DFT results

crystal	method	remark	mass density ρ$_{m}$ [g cm⁻³]	tensile modulus [GPa]	cation coordination number (mean)	mean bond length [angstrom]	ΔE$_{f}$ [eV atom⁻¹]
glassy Sn–Al–O (27.3 at.% Sn, 7.3 at.% Al and 65.5 at.% O)	r2SCAN+rVV10	a learned potential made the glass	5.966	127	5.59	2.022	-1.99
glassy Al–Nb–Hf–O (23.5 at.% Al, 9.6 at.% Nb, 2.5 at.% Hf and 64.3 at.% O)	r2SCAN+rVV10	a learned potential made the glass	4.389	131	5.16	1.896	-3.14